r²SCAN+rVV10 run on monoclinic CaSbS2I (#12) finished: band centre from the valence band top (filled shells, I 5p) = -1.33 eV
r²SCAN run on hexagonal LaY11 (#191) finished: plasma frequency = 2.02 eV, rms Fermi velocity = 2.21 ×10⁵ m/s, resistivity times mean free path = 27.9 ×10⁻¹⁶ Ω m², lowest plasma frequency = 1.53 eV, highest plasma frequency = 2.75 eV, resistivity times mean free path along best axis = 16.0 ×10⁻¹⁶ Ω m²
HSE06 run on trigonal Ac3CuMn2O9 (#164) finished: calculated gap of one spin = 4.24 eV
r²SCAN run on orthorhombic Hf3S (#63) finished: states at the Fermi level per eV per atom of its element (Hf 5d) = 0.72, states at the Fermi level per eV per atom of its element (S 3p) = 0.043
r²SCAN run on Hf3Pd4In (P4/mmm) finished: mean Bader charge (Hf) = 1.68 e, mean Bader charge (Pd) = -1.32 e, mean Bader charge (In) = 0.25 e
r²SCAN+rVV10 run on BaRh2Bi2 (Fddd) finished: resistivity times mean free path along worst axis = 43.3 ×10⁻¹⁶ Ω m²
r²SCAN run on monoclinic Ca11Fe2N10 (#8) finished: mean Bader charge (Ca) = 1.43 e, mean Bader charge (Fe) = 0.88 e, mean Bader charge (N) = -1.75 e
r²SCAN+rVV10 run on tetragonal RbNaMgTe2 (#119) finished: formation energy = -1.1 eV per atom
r²SCAN run on monoclinic K5PoO6 (#12) finished: calculated band gap = 0.0 eV
r²SCAN run on CaMg2Ga10 (Fmmm) finished: absorption of a small sphere in water (400 to 700 nm) = 6.0 μm²/μm³, absorption of a small sphere in water (700 to 1350 nm) = 2.0 μm²/μm³
r²SCAN run on rhombohedral Pd2PtSn4 (#166) finished: volume = 21 Å³ per atom
r²SCAN run on rhombohedral Al8BC5 (#166) finished: plasma frequency = 2.52 eV, rms Fermi velocity = 3.38 ×10⁵ m/s, resistivity times mean free path = 34.7 ×10⁻¹⁶ Ω m², lowest plasma frequency = 0.65 eV, highest plasma frequency = 3.05 eV, resistivity times mean free path along best axis = 24.5 ×10⁻¹⁶ Ω m²
r²SCAN + SOC run on Rb2C2 (Pnma) finished: r2SCAN gap with the coupling = 3.99 eV
r²SCAN run on RhPd5Au6 (Immm) finished: plasma frequency = 4.83 eV, rms Fermi velocity = 4.46 ×10⁵ m/s, resistivity times mean free path = 13.4 ×10⁻¹⁶ Ω m², lowest plasma frequency = 4.76 eV, highest plasma frequency = 4.94 eV, resistivity times mean free path along best axis = 12.8 ×10⁻¹⁶ Ω m²
r²SCAN run on rhombohedral Mg2ScSbO6 (#146) finished: shear modulus = 98.7 GPa, Young's modulus = 248 GPa, Poisson ratio = 0.26, density = 4.71 g/cm³, hydrostatic bulk modulus = 172 GPa, universal anisotropy index = 0.03
r²SCAN+rVV10 run on orthorhombic Y7SbSe5 (#63) finished: states at Fermi level with spin-orbit coupling = 0.46 per eV per atom
r²SCAN+rVV10 run on triclinic NaIBr3 (#2) finished: formation energy = -0.7 eV per atom
r²SCAN run on MnPt3Ge (P-1) finished: states at the Fermi level per eV per atom of its element (Mn 3d) = 0.17, states at the Fermi level per eV per atom of its element (Pt 5d) = 0.22, states at the Fermi level per eV per atom of its element (Ge 4s) = 0.074, states at the Fermi level per eV per atom of its element (Ge 4p) = 0.20
r²SCAN run on orthorhombic Hf6NbZn5 (#71) finished: unscreened plasma energy of free electrons = 2.61 eV, least unscreened plasma energy over polarisations = 2.35 eV, lowest plasmon = 16.40 eV, sunlight absorbed by an opaque piece = 45 %, daylight through a 10 nm film = 20 %, width of hyperbolic range = 0.00 eV
r²SCAN run on rhombohedral YbU4N5 (#166) finished: net magnetic moment = 0.0 μB per atom
r²SCAN+U run on monoclinic Na3FeF6 (#14) finished: hole mass (along b) = 15 m_e
r²SCAN+rVV10 run on AgCl2F2 (P4/mbm) finished: distance to the next valence band of its spin = 0.53 eV
r²SCAN+U run on triclinic Ca2Fe3O8 (#2) finished: mean electron effective mass = 3.10 electron masses
r²SCAN + SOC run on zinc-blende GaAs (#216) finished: valence split off energy = 0.33 eV, valence spin splitting = 0.00 meV, conduction spin splitting = 0.00 meV